Calculated properties

Within optB86b-vdW, Nb₂MnAu₉ (No. 123) is found to have a computed band gap of 0.00 eV.
SrCu₂GeSb₂ (No. 164) ((0001) biaxial strain, ε∥ = +2%, ε⊥ = 0) was studied in optB88-vdW, where its density of states within about 0.2 eV of the Fermi level equals 0.133 states/eV per atom.
Within PET-OMat-S (machine-learned potential), CoRh (No. 164) is found to have an elastic constant C44 of 85.19 GPa, a Poisson's ratio (Hill average) of 0.281, a longitudinal speed of sound in a polycrystal of 5.713 km/s, a transverse speed of sound in a polycrystal of 3.152 km/s and an elastic Debye temperature of 448.4 K.
Within OFR2, 1T-PdSe2 (P-3m1) (+2.4% shear strain between [0001] and [1-100]) is found to have a computed band gap of 0.00 eV. When unstrained PdSe2 (Pbca) is measured, the band gap is 0.4 eV (thermal gap).